Simulation summary

Within r2SCAN meta-GGA, tetragonal CuDyOSe (P4/nmm, no. 129) is found to have a maximum site-projected spin moment of 4.787 μB.
Within PBE0, orthorhombic ordered Rb0.5K0.5O (Aem2, no. 39) (1/1 superlattice) is found to have a median optical excitation energy of 13.13 eV.
Within HSE06 hybrid DFT, trigonal zirconium niobium carbide ZrNbC (P-3m1, no. 164) (2/2 superlattice) is found to have a calculated energy gap of 0.00 eV.
Within PET-OMAD-S (machine-learned potential), monoclinic In3AgSbAsSe2 (Pm, no. 6) (2/2 superlattice) is found to have a volume per atom of 29.3 Å³ per atom.
Within r²SCAN+D4, a nanosheet of LuOBr (parallel bilayer, Br-on-O stacking) is found to have a bilayer E_bind per unit area of 0.173 J/m^2.
Within rev-vdW-DF2, a nanosheet of Ni2AsSe2 is found to have a work function φ of 5.37 eV.
Within r2SCAN meta-GGA, VMoB3 (Amm2) (1 + 1 superlattice) is found to have a density of states within about 0.4 eV of the Fermi energy of 0.371 states/eV per atom.
rhombohedral intermetallic Ba2Cu3 (R-3m, no. 166) was studied in PET-OMat-S (machine-learned potential), where its volume per atom equals 29.1 Å³ per atom.
trigonal intermetallic Pd2In3 (P-3m1, no. 164) was studied in r2SCAN meta-GGA, where its volume per atom equals 20.0 Å³ per atom.
Within r2SCAN meta-GGA, SiTe2 (Pa-3) is found to have a length of lattice vector a of 6.797 Å, a ρ_calc of 5.993 g/cm^3, a mean nearest-neighbour (NN) spacing of 2.790 Å and an avg. distance from Si to its 6 NNs of 2.790 Å. Experiment gives SiTe2 (phase not stated) a density of 4.39 g/cm³.
Within r2SCAN meta-GGA, trigonal lanthanum cerium copper silicide LaCeCu2Si2 (P-3m1, no. 164) (1/1 superlattice) (remark: doubtful: it includes the strain energy of another functional's geometry) is found to have an E_f of -0.63 eV per atom.
Within DFT (PBEsol), trigonal SnInMnMo3C2 (P3m1, no. 156) (1/1 superlattice) is found to have a density of states within about 0.4 eV of the Fermi energy of 0.663 states/eV per atom, a spin polarisation near the Fermi level of -14.81 % and a maximum site-projected spin moment of 1.283 μB.
rhombohedral intermetallic Sc4Ir2CoNi (R-3m, no. 166) (1/1 superlattice) was studied in DFT (PBEsol), where its density of states within about 0.4 eV of the Fermi energy equals 0.518 states/eV per atom, its G_VRH equals 51.21 GPa, its polycrystalline Young's modulus (Hill) equals 138.2 GPa, its VRH Poisson's ratio equals 0.349, its polycrystalline longitudinal sound velocity equals 4.945 km s⁻¹ and its isotropic aggregate VS equals 2.379 km s⁻¹.
Within PET-OMat-S (machine-learned potential), orthorhombic intermetallic GdRuPd (Imma, no. 74) is found to have a Debye temperature ΘD from the average sound velocity of 280.9 K.
tetragonal barium tin lead oxide Ba2SnPbO6 (P4/mmm, no. 123) (2/2 superlattice) was studied in r²SCAN+rVV10, where its density of states within about 0.4 eV of the Fermi energy equals 0.191 states/eV per atom.
Within r²SCAN+rVV10, orthorhombic calcium silver gold nitride Ca4AgAuN2 (Amm2, no. 38) (1/1 superlattice) (remark: doubtful: it includes the strain energy of another functional's geometry) is found to have an E_f of -0.85 eV per atom.
orthorhombic intermetallic ZrTa3AlSn (Aem2, no. 39) (1/1 superlattice) was studied in r2SCAN meta-GGA, where its calculated energy gap equals 0.00 eV.
tetragonal Ni2TiSiGe (I4mm, no. 107) (1/1 superlattice) was studied in r2SCAN meta-GGA, where its ρ_calc equals 6.639 g/cm^3, its mean nearest-neighbour (NN) spacing equals 2.353 Å, its length of lattice vector a equals 3.633 Å, its lattice constant c equals 10.08 Å, its avg. distance from Si to its 5 NNs equals 2.241 Å and its avg. distance from Ge to its 5 NNs equals 2.320 Å.
TaMn2B (Cmcm) was studied in HSE06 hybrid DFT, where its volume per atom equals 10.8 Å³ per atom.
Within DFT (PBEsol), AlGaTe3 (Imm2) (1 + 1 superlattice) is found to have a direction-averaged hole mass mh (harmonic mean) of 0.295 mₑ and a median optical excitation energy of 4.177 eV.
orthorhombic hafnium tungsten silicide HfWSi (Pnma, no. 62) was studied in r2SCAN meta-GGA, where its density of states within about 0.4 eV of the Fermi energy equals 0.371 states/eV per atom.
A sheet of Mg2Ga2S5 (two layers, parallel, S over Ga) was studied in MS0, where its ionization potential (IP) equals 5.78 eV.
Within HSE06 hybrid DFT, wolframite-type WMgO4 (P2/c, no. 13) is found to have an avg. distance from Mg to its 6 NNs of 2.103 Å.
trigonal In2PdNiPt2Y2 (P3m1, no. 156) (1/1 superlattice) was studied in MN12-SX, where its density of states within about 0.4 eV of the Fermi energy equals 0.454 states/eV per atom.